First-principles data

SiO2(101) (α-cristobalite, single SiOH: 4.9 nm⁻²), C atom (in C7H11HfN; bonded to 3 H and N; one of 2 alike) of the adsorbed product of the step O-Hf(C5H5)(NMe2)2* + H → O-Hf(C5H5)(NMe2)* + HNMe2 (earlier: HfCp(NMe2)3 binds at O-H and loses NMe2 as HNMe2), adsorbate coverage of 0.61 per nm² by PBEsol ΔSCF on r²SCAN+rVV10 geometries (remark: its lab check passed, but had no case like this; the product may have lower forms) => carbon 1s ionisation energy referred to the adsorbate-free surface's vacuum level after calibration against a single measured line 290.42 eV
Ru(0001), with a quarter layer of O in hcp hollows (2×2), C atom (bonded to O and 2 C, and to Ru of the surface) of intact adsorbed hexafluoroacetylacetone (enol), coverage 0.99 per nm² by PBEsol ΔSCF on r²SCAN+rVV10 geometries (remark: its lab check passed, but had no case like this) => C 1s core-electron binding energy (CEBE) from E_F on a scale anchored to one measured line 285.58 eV
H/Si(100)-(2×1) (1 ML, one H per dimer atom), C atom (in C5H6F3O2; bonded to H and 2 C) of reacted trifluoroacetylacetone (enol) (turned into C5H6F3O2 (with H from the slab, on Si)), adsorbate coverage of 0.85 per nm² by HSE06 ΔSCF on r²SCAN+rVV10 geometries (remark: its lab check passed, but had no case like this; other products may be lower) => carbon 1s ionisation energy referred to the adsorbate-free surface's vacuum level after calibration against a single measured line 288.93 eV
(110) surface of molybdenum with a 2×1 superstructure of oxygen in threefold hollows at half-monolayer coverage, C atom (in C3H9Si; bonded to 3 H and Si; one of 3 alike) of reacted SiMe3Cl (split into C3H9Si (on O) and Cl (on Mo)), adsorbate coverage of 0.89 per nm² by r²SCAN ΔSCF on r²SCAN+rVV10 geometries (remark: its lab check passed, but had no case like this; other products may be lower) => C 1s core-electron binding energy (CEBE) from E_F on a scale anchored to one measured line 284.02 eV